Computed values

r2SCAN+rVV10 gives non-crystalline Ge₆As₁₉Se₇₅ (at.%) (remark: a learned potential made the glass) a mean Born charge (As) of 1.68 e, a mean Born charge (Ge) of 2.52 e and a mean Born charge (Se) of -0.63 e.
r2SCAN+rVV10 predicts that non-crystalline Al₀.₆₃Si₀.₃₇O₁.₄₂N₀.₁₈ (remark: a learned potential made the glass) has a mean Born charge (Al) of 2.78 e, a mean Born charge (N) of -2.10 e, a mean Born charge (O) of -1.80 e and a mean Born charge (Si) of 3.16 e.
r2SCAN+rVV10 gives non-crystalline Ge₁₀Sb₁₁Te₁₂Se₆₇ (at.%) (remark: a learned potential made the glass) a mean Born charge (Ge) of 2.49 e, a mean Born charge (Sb) of 2.92 e, a mean Born charge (Se) of -1.08 e and a mean Born charge (Te) of 1.10 e.
r2SCAN+rVV10 gives non-crystalline SiO₂–P₂O₅–BaO (63.2 mol% SiO₂, 17 mol% P₂O₅, 19.9 mol% BaO) (remark: a learned potential made the glass) a mean Born charge (Ba) of 2.64 e, a mean Born charge (O) of -1.63 e, a mean Born charge (P) of 3.41 e and a mean Born charge (Si) of 3.30 e.
r2SCAN+rVV10 gives non-crystalline Si₆₄N₂₁O₇H₈ (at.%, 2.140 g/cc) (remark: a learned potential made the glass) a mean Born charge (H) of -0.47 e, a mean Born charge (N) of -3.06 e, a mean Born charge (O) of -2.36 e and a mean Born charge (Si) of 1.30 e.
r2SCAN+rVV10 gives non-crystalline SnO₂–Ga₂O₃–ZnO–Al₂O₃ (48.4 mol% SnO₂, 13.7 mol% Ga₂O₃, 27.3 mol% ZnO, 10.6 mol% Al₂O₃) (remark: a learned potential made the glass) a mean Born charge (Al) of 2.90 e, a mean Born charge (Ga) of 3.02 e, a mean Born charge (O) of -2.01 e, a mean Born charge (Sn) of 3.99 e and a mean Born charge (Zn) of 2.17 e.
r2SCAN+rVV10 predicts that non-crystalline HfO₂–Sc₂O₃ (80.2 mol% HfO₂, 19.8 mol% Sc₂O₃) (remark: a learned potential made the glass) has a mean Born charge (Hf) of 4.97 e, a mean Born charge (O) of -2.49 e and a mean Born charge (Sc) of 3.82 e.
r2SCAN+rVV10 gives non-crystalline Ge₁₃As₄₇Se₄₀ (at.%) (remark: a learned potential made the glass) a mean Born charge (As) of 0.50 e, a mean Born charge (Ge) of 2.24 e and a mean Born charge (Se) of -1.31 e.
r2SCAN+rVV10 predicts that non-crystalline Ga₂O₃–SnO₂ (41.8 mol% Ga₂O₃, 58.2 mol% SnO₂) (remark: a learned potential made the glass) has a mean Born charge (Ga) of 3.06 e, a mean Born charge (O) of -2.03 e and a mean Born charge (Sn) of 4.06 e.
r2SCAN+rVV10 predicts that non-crystalline HfO₂-ZrO₂ (47 mol% ZrO₂, balance HfO₂) (remark: a learned potential made the glass) has a mean Born charge (Hf) of 5.02 e, a mean Born charge (O) of -2.54 e and a mean Born charge (Zr) of 5.17 e.
r2SCAN+rVV10 predicts that non-crystalline SiO₂-ZrO₂ (molar ratio 94:6) (remark: a learned potential made the glass) has a mean Born charge (O) of -1.65 e, a mean Born charge (Si) of 3.24 e and a mean Born charge (Zr) of 4.00 e.
r2SCAN+rVV10 gives non-crystalline SiO₂–P₂O₅–Y₂O₃ (67.5 mol% SiO₂, 17.2 mol% P₂O₅, 15.2 mol% Y₂O₃) (remark: a learned potential made the glass) a mean Born charge (O) of -1.71 e, a mean Born charge (P) of 3.55 e, a mean Born charge (Si) of 3.31 e and a mean Born charge (Y) of 3.63 e.
r2SCAN+rVV10 predicts that non-crystalline Nb₂O₅–TiO₂–BaO–SiO₂ (41.8 mol% Nb₂O₅, 25.5 mol% TiO₂, 18.4 mol% BaO, 14.2 mol% SiO₂) (remark: a learned potential made the glass) has a mean Born charge (Ba) of 2.96 e, a mean Born charge (Nb) of 5.89 e, a mean Born charge (O) of -2.38 e, a mean Born charge (Si) of 3.95 e and a mean Born charge (Ti) of 4.94 e.
r2SCAN+rVV10 gives amorphous Si36H35C29 at 2.078 g/cm³ (remark: a learned potential made the glass) a mean Born charge (C) of -2.26 e, a mean Born charge (H) of -0.43 e and a mean Born charge (Si) of 2.22 e.
r2SCAN+rVV10 gives non-crystalline HfO₂–SiO₂–TiO₂ (67 mol% HfO₂, 27 mol% SiO₂, 6 mol% TiO₂) (remark: a learned potential made the glass) a mean Born charge (Hf) of 4.84 e, a mean Born charge (O) of -2.24 e, a mean Born charge (Si) of 3.59 e and a mean Born charge (Ti) of 4.50 e.
r2SCAN+rVV10 predicts that non-crystalline Si₀.₇₂Mg₀.₂₈O₀.₈₆N₀.₅₇ (remark: a learned potential made the glass) has a mean Born charge (Mg) of 2.08 e, a mean Born charge (N) of -2.18 e, a mean Born charge (O) of -1.86 e and a mean Born charge (Si) of 3.16 e.
r2SCAN+rVV10 predicts that non-crystalline Al₀.₇Si₀.₃O₀.₈₄N₀.₅₄ (remark: a learned potential made the glass) has a mean Born charge (Al) of 2.77 e, a mean Born charge (N) of -2.25 e, a mean Born charge (O) of -1.96 e and a mean Born charge (Si) of 3.09 e.
r2SCAN+rVV10 predicts that amorphous Si0.86Mg0.14O1.24N0.413 (remark: a learned potential made the glass) has a mean Born charge (Mg) of 2.08 e, a mean Born charge (N) of -2.09 e, a mean Born charge (O) of -1.76 e and a mean Born charge (Si) of 3.20 e.
r2SCAN+rVV10 predicts that non-crystalline Sn₁₄Ge₁₇Se₆₉ (at.%) (remark: a learned potential made the glass) has a mean Born charge (Ge) of 2.47 e, a mean Born charge (Se) of -1.18 e and a mean Born charge (Sn) of 2.82 e.
r2SCAN+rVV10 gives non-crystalline Ge₃₂Te₂₁Se₂₈S₁₉ (at.%) (remark: a learned potential made the glass) a mean Born charge (Ge) of 2.40 e, a mean Born charge (S) of -1.67 e, a mean Born charge (Se) of -1.35 e and a mean Born charge (Te) of -0.36 e.
r2SCAN+rVV10 predicts that non-crystalline Hf₀.₈Al₀.₁₅Zr₀.₀₅O₁.₂₄N₀.₄₆ (remark: a learned potential made the glass) has a mean Born charge (Al) of 2.97 e, a mean Born charge (Hf) of 4.85 e, a mean Born charge (N) of -3.14 e, a mean Born charge (O) of -2.54 e and a mean Born charge (Zr) of 4.98 e.
r2SCAN+rVV10 gives non-crystalline SiO₂–B₂O₃ (75 mol% SiO₂, 25 mol% B₂O₃) (remark: a learned potential made the glass) a mean Born charge (B) of 2.22 e, a mean Born charge (O) of -1.56 e and a mean Born charge (Si) of 3.22 e.
r2SCAN+rVV10 gives non-crystalline Si₀.₆₄Ca₀.₂₃Zr₀.₁₃O₀.₈₁N₀.₆₄ (remark: a learned potential made the glass) a mean Born charge (Ca) of 2.47 e, a mean Born charge (N) of -2.41 e, a mean Born charge (O) of -2.04 e, a mean Born charge (Si) of 3.20 e and a mean Born charge (Zr) of 4.41 e.
r2SCAN+rVV10 gives amorphous Nb87Si13 oxide (remark: a learned potential made the glass; the cells have voids) a mean Born charge (Nb) of 6.03 e, a mean Born charge (O) of -2.37 e and a mean Born charge (Si) of 4.10 e.
r2SCAN+rVV10 predicts that non-crystalline HfO₂–La₂O₃ (78 mol% HfO₂, 22 mol% La₂O₃) (remark: a learned potential made the glass) has a mean Born charge (Hf) of 4.88 e, a mean Born charge (La) of 4.21 e and a mean Born charge (O) of -2.55 e.
r2SCAN+rVV10 predicts that non-crystalline ZrO₂–Al₂O₃–La₂O₃–TiO₂ (48.6 mol% ZrO₂, 17.6 mol% Al₂O₃, 17.6 mol% La₂O₃, 16.2 mol% TiO₂) (remark: a learned potential made the glass) has a mean Born charge (Al) of 2.90 e, a mean Born charge (La) of 4.21 e, a mean Born charge (O) of -2.40 e, a mean Born charge (Ti) of 4.48 e and a mean Born charge (Zr) of 4.88 e.
r2SCAN+rVV10 predicts that amorphous Sn60In40 oxide (remark: a learned potential made the glass) has a mean Born charge (In) of 3.37 e, a mean Born charge (O) of -2.10 e and a mean Born charge (Sn) of 4.04 e.
r2SCAN+rVV10 predicts that amorphous Ge40S33Te27 (remark: a learned potential made the glass) has a mean Born charge (Ge) of 2.27 e, a mean Born charge (S) of -1.94 e and a mean Born charge (Te) of -1.08 e.
r2SCAN+rVV10 gives non-crystalline Si₀.₆La₀.₂₄B₀.₁₆O₀.₈₁N₀.₆₆ (remark: a learned potential made the glass) a mean Born charge (B) of 1.99 e, a mean Born charge (La) of 3.99 e, a mean Born charge (N) of -2.37 e, a mean Born charge (O) of -2.04 e and a mean Born charge (Si) of 3.22 e.
r2SCAN+rVV10 gives amorphous B45Si32P23 oxide (remark: a learned potential made the glass; the cells have voids) a mean Born charge (B) of 2.38 e, a mean Born charge (O) of -1.54 e, a mean Born charge (P) of 3.45 e and a mean Born charge (Si) of 3.33 e.
r2SCAN+rVV10 predicts that non-crystalline SiO₂–MgO–Al₂O₃ (55 mol% SiO₂, 39.2 mol% MgO, 5.8 mol% Al₂O₃) (remark: a learned potential made the glass) has a mean Born charge (Al) of 2.68 e, a mean Born charge (Mg) of 2.03 e, a mean Born charge (O) of -1.68 e and a mean Born charge (Si) of 3.08 e.
r2SCAN+rVV10 predicts that amorphous Al61Mg17P14Si8 oxide (remark: a learned potential made the glass) has a mean Born charge (Al) of 2.76 e, a mean Born charge (Mg) of 2.07 e, a mean Born charge (O) of -1.74 e, a mean Born charge (P) of 3.48 e and a mean Born charge (Si) of 3.13 e.